When AlZnAsS (R3m) is calculated with DFT-PBEsol (remark: without LO-TO splitting), the highest zone-center phonon is 406 cm⁻¹.
We ran MACE-MPA-0+D3(BJ) (machine-learned potential) on SnPtS3Se (Cm) (remark: without LO-TO splitting) and found that its highest zone-center phonon is 333 cm⁻¹.